| Crystal | Space group | Case | Method | Remark | Result |
|---|---|---|---|---|---|
| MoWN<sub>2</sub> | #156 | - | PBE | - | N(E<sub>F</sub>) 0.334 states/eV per atom |
| aluminum | #63 | - | TPSS | - | N(E<sub>F</sub>) 0.401 states/eV per atom; mean Fermi speed 12.29 10⁵ m/s |
| Ni2GeSi | Pmc21 | +3% biaxial strain in the (001) plane, other dimensions held | PBE | - | N(E<sub>F</sub>) 0.316 states/eV per atom |
| MoWTe<sub>4</sub> | - | sheet, uniaxial Δa/a<sub>0</sub> = +2%, with a the shortest lattice vector | PBEsol | - | N(E<sub>F</sub>) 0.140 states/eV per atom; energy relative to the unstrained structure 3.215 meV/atom; in-plane uniaxial stress (+ tensile, − compressive) 1.453 N/m |
| RuPbO<sub>3</sub> | #221 | - | r2SCAN | - | N(E<sub>F</sub>) 0.261 states/eV per atom; electron spin polarization in an energy window around E<sub>F</sub> -55.43 %; max. atomic spin moment m<sub>s</sub> 1.179 μ_B |
| gamma′-NiFe<sub>3</sub>N | - | under an applied pressure of 6 GPa | PBE | doubtful | N(E<sub>F</sub>) 1.329 states/eV per atom |
| Pb2BiPO6 | P4/mmm | on the lattice of Pb2BiVO6 | r2SCAN | - | N(E<sub>F</sub>) 0.166 states/eV per atom |
| TaZnB4 | Pmmm | - | PBEsol | - | N(E<sub>F</sub>) 0.182 states/eV per atom |
| Ga<sub>2</sub>NSb | #156 | - | PBE | doubtful | N(E<sub>F</sub>) 0.377 states/eV per atom |
| V<sub>5</sub>CN<sub>4</sub> | #87 | - | AM05 | - | N(E<sub>F</sub>) 0.752 states/eV per atom |
| BaZrSi2 | Amm2 | - | r2SCAN | - | N(E<sub>F</sub>) 0.589 states/eV per atom; mean Fermi speed 3.390 10⁵ m/s |
| NiHf<sub>3</sub>Si<sub>4</sub> | #6 | under an applied pressure of 7.5 GPa | PBE | - | N(E<sub>F</sub>) 0.460 states/eV per atom |
| Hg<sub>2</sub>TeS | #166 | cell parameters taken from In<sub>2</sub>TeS | PBE | - | N(E<sub>F</sub>) 0.632 states/eV per atom; mean Fermi speed 6.757 10⁵ m/s |
| GaMoTa<sub>2</sub> | #225 | - | LDA | doubtful | N(E<sub>F</sub>) 1.352 states/eV per atom |
| titanium arsenide | #194 | - | r2SCAN | - | N(E<sub>F</sub>) 0.667 states/eV per atom; electron spin polarization in an energy window around E<sub>F</sub> 8.64 %; max. atomic spin moment m<sub>s</sub> 0.469 μ_B |
| PdPtGeSi | #31 | cell parameters taken from PtNiGeSi | rev-vdW-DF2 | - | N(E<sub>F</sub>) 0.237 states/eV per atom |